Simulation summary

[r²SCAN+SOC] C2 V1 W1 [P-6m2]: near-Fermi-level density of states (DOS, window half-width ≈ 0.2 eV) = 0.493 states/eV per atom, mean Fermi speed = 4.856 10⁵ m/s
[GGA-PBE] W2CoNi [Pmmm]: near-Fermi-level density of states (DOS, window half-width ≈ 0.2 eV) = 0.666 states/eV per atom, mean Fermi speed = 3.945 10⁵ m/s
[DFT-LDA] rock-salt LaP [Fm-3m], at 4 GPa: near-Fermi-level density of states (DOS, window half-width ≈ 0.2 eV) = 0.148 states/eV per atom
[r2SCAN meta-GGA] N1 Ta1 V1 [P3m1], cell parameters taken from TaVC: near-Fermi-level density of states (DOS, window half-width ≈ 0.2 eV) = 0.516 states/eV per atom, mean Fermi speed = 4.539 10⁵ m/s, isotropically averaged Drude plasma energy = 5.160 eV, intraband plasma frequency ω_p (E ∥ ab) = 4.990 eV, ħω_p,c = 5.484 eV, directionally averaged resistivity–mean free path product = 9.806 10⁻¹⁶ Ω m²
[r²SCAN+rVV10] In3 Sc1 [Pm-3m], cell parameters taken from LaIn3 (remark: doubtful): near-Fermi-level density of states (DOS, window half-width ≈ 0.2 eV) = 0.503 states/eV per atom
[r2SCAN meta-GGA] N1 V3 [P6322]: near-Fermi-level density of states (DOS, window half-width ≈ 0.2 eV) = 1.101 states/eV per atom
[MS2] cubic Laves phase CaIr2: near-Fermi-level density of states (DOS, window half-width ≈ 0.2 eV) = 0.936 states/eV per atom
[r2SCAN meta-GGA] beta-brass (ZnCu) [Pm-3m]: near-Fermi-level density of states (DOS, window half-width ≈ 0.2 eV) = 0.235 states/eV per atom, mean Fermi speed = 13.40 10⁵ m/s, modulus of rigidity (Hill average) = 41.20 GPa, modulus of elasticity (Hill average) = 112.2 GPa, elastic stiffness constant C11 = 146.7 GPa, elastic stiffness constant C12 = 129.0 GPa [experimental value: shear modulus = 36.9 GPa (298 K, Hill average of single-crystal elastic constants, ultrasonic), C11 = 127.9 GPa (beta-brass, single crystal, 298 K, ultrasonic pulsing), C12 = 109.7 GPa (bcc, single crystal, ordered); ZnCu (bcc): Young's modulus = 98.067 GPa (polycrystal)]
[GGA-PBEsol] B2 W0.5Mo0.5: near-Fermi-level density of states (DOS, window half-width ≈ 0.2 eV) = 0.518 states/eV per atom, mean Fermi speed = 6.434 10⁵ m/s, isotropically averaged Drude plasma energy = 7.698 eV, directionally averaged resistivity–mean free path product = 6.964 10⁻¹⁶ Ω m²
[GGA-PBEsol] Pt3 Zr1 [P63/mmc] (remark: doubtful): near-Fermi-level density of states (DOS, window half-width ≈ 0.2 eV) = 0.208 states/eV per atom
[PW91] Ta2WCN2 [P3m1]: near-Fermi-level density of states (DOS, window half-width ≈ 0.2 eV) = 0.112 states/eV per atom
[r2SCAN meta-GGA] C1 Nb1 Si1 W1 [Pmm2], cell parameters taken from WMoCSi: near-Fermi-level density of states (DOS, window half-width ≈ 0.2 eV) = 0.536 states/eV per atom, mean Fermi speed = 3.655 10⁵ m/s, isotropically averaged Drude plasma energy = 4.585 eV, directionally averaged resistivity–mean free path product = 10.99 10⁻¹⁶ Ω m²
[r2SCAN meta-GGA] Sc1 Se1 [Fm-3m], cell parameters taken from ScS: near-Fermi-level density of states (DOS, window half-width ≈ 0.2 eV) = 0.482 states/eV per atom, mean Fermi speed = 7.832 10⁵ m/s, isotropically averaged Drude plasma energy = 6.759 eV, directionally averaged resistivity–mean free path product = 8.850 10⁻¹⁶ Ω m²
[r2SCAN meta-GGA] NiAs-type IrSn, (0001)-plane biaxial strain: -1.6%: near-Fermi-level density of states (DOS, window half-width ≈ 0.2 eV) = 0.350 states/eV per atom, mean Fermi speed = 8.830 10⁵ m/s, isotropically averaged Drude plasma energy = 6.593 eV, intraband plasma frequency ω_p (E ∥ ab) = 7.148 eV, ħω_p,c = 5.311 eV, directionally averaged resistivity–mean free path product = 11.08 10⁻¹⁶ Ω m²
[DFT-LDA] Cr3Si-type Mo3Al: near-Fermi-level density of states (DOS, window half-width ≈ 0.2 eV) = 0.403 states/eV per atom
[GGA-PBEsol] Ag2 Al1 Cu1 [P3m1]: near-Fermi-level density of states (DOS, window half-width ≈ 0.2 eV) = 0.282 states/eV per atom, mean Fermi speed = 8.577 10⁵ m/s, modulus of rigidity (Hill average) = 37.80 GPa, modulus of elasticity (Hill average) = 102.7 GPa, elastic stiffness constant C11 = 166.4 GPa, elastic stiffness constant C12 = 101.8 GPa